First-principles data

r2SCAN meta-GGA predicts that LaLuPt₂ (Amm2, No. 38) has a density of states N(E) averaged over approximately EF ± 0.2 eV of 0.576 states/eV per atom and a mean magnitude of the group velocity on the Fermi surface of 4.972 10⁵ m/s.
r2SCAN meta-GGA gives V6CN2 (P-31m) (on the lattice of Ta6CN2) a density of states N(E) averaged over approximately EF ± 0.2 eV of 0.765 states/eV per atom.